DFT results

crystal  symmetry  case  theory  remark  result
Cd₄BeTe₅  I4̄  (132) facet, terminated by Te over Cd₄BeTe₃, from the bulk band edges  r2SCAN+rVV10  -  E_vac − E_VBM 5.53 eV
Sr₄As₂O  I4/mmm  Sr vacancy defect, site 4c at 0 0.5 0  r2SCAN+rVV10 with HSE06 band edges  further charges may be stable  number of unpaired electrons per defect of charge -1 1; number of unpaired electrons per defect of charge -2 0.00
stannite Cu2CdSiTe4  I-42m  Si on Cu's site  r2SCAN+rVV10 with HSE06 band edges  -  zero-phonon line for hole capture in charge state 0 1.04 eV; Franck–Condon shift for hole capture at charge 0 0.15 eV; average phonon energy ⟨ħω⟩ for hole trapping at a defect of charge 0 19 meV; lower limit of the Huang-Rhys parameter for hole capture at q = 0 7.7; classical NMP hole-capture barrier (initial charge state 0) 1.37 eV; PL peak position for radiative hole capture by the 0 charge state 0.90 eV
SrPtIn₄  Cmcm  (100) facet, terminated by SrPtIn₄ over SrPtIn₄  DFT (r2SCAN)  -  shift of the outer Pt atoms toward the vacuum, relative to the slab midplane -0.18 angstrom; shift of the outer Sr atoms toward the vacuum, relative to the slab midplane 0.06 angstrom
InAlP2  P-4m2  P vacancy  r2SCAN with HSE06 band edges  -  emission linewidth at room temperature for hole capture by the 0 charge state 0.31 eV
chalcopyrite zinc germanium diphosphide  I4̄2d  (001) facet, terminated by a half layer of P over ZnGe  DFT (r2SCAN)  -  surface formation energy 1.00 J m-2
PbOsO3  Fd-3m  dilute Ti solute  DFT (r2SCAN)  it replaces Os; with a chemical potential of 0.0 eV for the replaced atom  heat of solution with respect to the pure elemental solute -6.76 eV
Rb4Th2(P2Se6)3  P-1  Cl on Se's site, site 2i at 0.27 0.03 0.98  r2SCAN+rVV10 with HSE06 band edges  -  E(1+/1−) - E_VBM 1.13 eV; E_CBM - E(1+/1−) 1.20 eV